crystal & space group & case & functional & result \\
\hline
dizirconium silicide (Zr2Si) & I4/mmm, no. 139 & (100) slab, film 3.9 angstroms in thickness & r2SCAN meta-GGA & average distance from each atom to its closest neighbor 2.669 angstrom; film thickness (nucleus to nucleus) 2.297 angstrom; minimum nearest-neighbour distance 2.622 angstrom \\
(11-20) Cl3Li6N surface & P-3m1, no. 164 & film 5.4 angstroms in thickness & HSE06 hybrid DFT & average distance from each atom to its closest neighbor 2.159 angstrom; film thickness (nucleus to nucleus) 5.107 angstrom; minimum nearest-neighbour distance 1.855 angstrom \\
manganese (Mn) & R-3m, no. 166 & (0001) slab, film 9.9 angstroms in thickness & GGA-PBEsol & average distance from each atom to its closest neighbor 2.368 angstrom; film thickness (nucleus to nucleus) 7.779 angstrom; minimum nearest-neighbour distance 2.346 angstrom \\
Ti3WRu4 & R-3m & (11-20) surface, 10.8 Å film & r2SCAN meta-GGA & average distance from each atom to its closest neighbor 2.579 angstrom; film thickness (nucleus to nucleus) 8.947 angstrom; minimum nearest-neighbour distance 2.468 angstrom \\
(100) Fe4NiPd2Pt2 surface & C2/m, no. 12 & film 10.7 angstroms in thickness & r2SCAN meta-GGA & average distance from each atom to its closest neighbor 2.538 angstrom; film thickness (nucleus to nucleus) 9.712 angstrom; minimum nearest-neighbour distance 2.449 angstrom \\
CS2V2 & P-3m1, no. 164 & two-dimensional crystal, 3L & r²SCAN+D3(BJ) & average distance from each atom to its closest neighbor 2.180 angstrom; thickness between the outermost atoms 21.99 angstrom; average layer-to-layer distance 8.349 angstrom \\
(11-20) Pb3SSn2Te4 surface & R3m, no. 160 & film 4.4 angstroms in thickness & r2SCAN meta-GGA & average distance from each atom to its closest neighbor 2.888 angstrom; film thickness (nucleus to nucleus) 2.380 angstrom; minimum nearest-neighbour distance 2.580 angstrom \\
(010) CdMgTe3Zn surface & Imm2, no. 44 & film 6.7 angstroms in thickness & HSE06 hybrid DFT & average distance from each atom to its closest neighbor 2.707 angstrom; film thickness (nucleus to nucleus) 4.891 angstrom; minimum nearest-neighbour distance 2.622 angstrom \\
(010) ScSnZn surface & Pnma, no. 62 & film 8.6 angstroms in thickness & r2SCAN meta-GGA & average distance from each atom to its closest neighbor 2.787 angstrom; film thickness (nucleus to nucleus) 7.124 angstrom; minimum nearest-neighbour distance 2.613 angstrom \\
(11-20) AsBiHf4P2 surface & P-6m2, no. 187 & film 9.3 angstroms in thickness & r2SCAN meta-GGA & average distance from each atom to its closest neighbor 2.561 angstrom; film thickness (nucleus to nucleus) 8.602 angstrom; minimum nearest-neighbour distance 2.442 angstrom \\
(311) L12 Ir3Ti surface & - & film 5.8 angstroms in thickness & r2SCAN meta-GGA & average distance from each atom to its closest neighbor 2.605 angstrom; film thickness (nucleus to nucleus) 4.364 angstrom; minimum nearest-neighbour distance 2.583 angstrom \\
Au6Ag5In & - & (001) film, about 12 Å thick ({110} on the underlying tetragonal axes), with Pd for the outermost Au & GGA-PBEsol & average distance from each atom to its closest neighbor 2.782 angstrom; thickness between the outermost atoms 10.26 angstrom; shortest interatomic distance between a substituted site and the remainder of the film 2.662 angstrom \\
(100) Ir2Mo surface & Pnma, no. 62 & film 7.1 angstroms in thickness & r2SCAN meta-GGA & average distance from each atom to its closest neighbor 2.642 angstrom; film thickness (nucleus to nucleus) 5.340 angstrom; minimum nearest-neighbour distance 2.611 angstrom \\
(100) BeHgTe5Zn3 surface & Imm2, no. 44 & film 6.4 angstroms in thickness & r2SCAN meta-GGA & average distance from each atom to its closest neighbor 2.580 angstrom; film thickness (nucleus to nucleus) 4.982 angstrom; minimum nearest-neighbour distance 2.395 angstrom \\
(010) Sn4Zn surface & Ccce, no. 68 & film 11.8 angstroms in thickness & r2SCAN meta-GGA & average distance from each atom to its closest neighbor 2.824 angstrom; film thickness (nucleus to nucleus) 8.898 angstrom; minimum nearest-neighbour distance 2.806 angstrom \\
(100) MoTa5 surface & C2/m, no. 12 & film 19.6 angstroms in thickness & r2SCAN meta-GGA & average distance from each atom to its closest neighbor 2.757 angstrom; film thickness (nucleus to nucleus) 17.68 angstrom; minimum nearest-neighbour distance 2.669 angstrom \\
sodium hexachloropalladate(IV) (Na2PdCl6) & R-3, no. 148 & two-dimensional crystal, layer number N = 1 & HSE06+D3 & average distance from each atom to its closest neighbor 2.420 angstrom; thickness between the outermost atoms 2.706 angstrom; a 6.701 angstrom \\
(100) Co2CuRu surface & I-4m2, no. 119 & film 3.5 angstroms in thickness & r2SCAN meta-GGA & average distance from each atom to its closest neighbor 2.454 angstrom; film thickness (nucleus to nucleus) 2.086 angstrom; minimum nearest-neighbour distance 2.420 angstrom \\
Ba3PtSr2 & - & (100) slab, about 9 Å thick, orientation given in the ordered crystal's axes, with lanthanum in place of the outermost barium & GGA-PBEsol & average distance from each atom to its closest neighbor 3.321 angstrom; thickness between the outermost atoms 6.641 angstrom; shortest interatomic distance between a substituted site and the remainder of the film 2.707 angstrom \\
(100) Ag2MgS4Ti surface & I-4, no. 82 & film 8.5 angstroms in thickness & HSE06 hybrid DFT & average distance from each atom to its closest neighbor 2.315 angstrom; film thickness (nucleus to nucleus) 8.691 angstrom; minimum nearest-neighbour distance 2.170 angstrom \\
(101) Al5Co4V surface & P4/mmm, no. 123 & film 5.5 angstroms in thickness & GGA-PBEsol & average distance from each atom to its closest neighbor 2.377 angstrom; film thickness (nucleus to nucleus) 5.044 angstrom; minimum nearest-neighbour distance 2.299 angstrom \\
(110) In2MgSc3 surface & P4/mmm, no. 123 & film 7.5 angstroms in thickness & r2SCAN meta-GGA & average distance from each atom to its closest neighbor 3.028 angstrom; film thickness (nucleus to nucleus) 5.421 angstrom; minimum nearest-neighbour distance 2.961 angstrom \\
V4W5 & I4/mmm & (110) surface, 13.0 Å film & r2SCAN meta-GGA & average distance from each atom to its closest neighbor 2.616 angstrom; film thickness (nucleus to nucleus) 10.75 angstrom; minimum nearest-neighbour distance 2.581 angstrom \\
InLu2Ni2 & - & (100) slab, ~7 Å thick, outermost Lu replaced by Y & GGA-PBEsol & average distance from each atom to its closest neighbor 2.583 angstrom; thickness between the outermost atoms 6.039 angstrom; shortest interatomic distance between a substituted site and the remainder of the film 2.659 angstrom \\